Computed values

Task: estimate the r²SCAN+rVV10 result for AtI (Cmcm).
Answer: mean At Bader volume 44.7 Å^3 and mean I Bader volume 43.0 Å^3

Task: estimate the r²SCAN result for Ti4Cu2Ga5 (P2/m).
Answer: mean Ti Bader volume 11.3 Å^3, mean Cu Bader volume 15.2 Å^3 and mean Ga Bader volume 17.9 Å^3

Task: estimate the r²SCAN result for TaZr2C2 (No. 15).
Answer: mean Zr Bader volume 14.5 Å^3, mean Ta Bader volume 17.3 Å^3 and mean C Bader volume 13.7 Å^3

Task: estimate the r²SCAN+rVV10 result for Er2PbSe4 (No. 62).
Answer: mean Pb Bader volume 25.1 Å^3, mean Er Bader volume 15.6 Å^3 and mean Se Bader volume 32.8 Å^3

Q: What does r²SCAN give for Al5ZnCo6 (No. 65)?
A: The mean Co Bader volume is 16.7 Å^3, the mean Zn Bader volume is 10.8 Å^3 and the mean Al Bader volume is 4.9 Å^3.

Task: estimate the r²SCAN result for MnTi8Si2 (No. 71).
Answer: mean Ti Bader volume 12.5 Å^3, mean Mn Bader volume 21.6 Å^3 and mean Si Bader volume 24.5 Å^3

Task: estimate the r²SCAN+rVV10 result for NaSb (No. 14).
Answer: mean Na Bader volume 10.6 Å^3 and mean Sb Bader volume 47.7 Å^3

Task: estimate the r²SCAN result for Ag2CuY8 (No. 12).
Answer: mean Y Bader volume 22.9 Å^3, mean Cu Bader volume 38.4 Å^3 and mean Ag Bader volume 40.6 Å^3